DFT results

- Sc4AlGa3 (Cm), at 10 GPa: PET-OMAD-S (machine-learned potential) lowest optical phonon at the zone centre (negative if imaginary) -27.10 cm⁻¹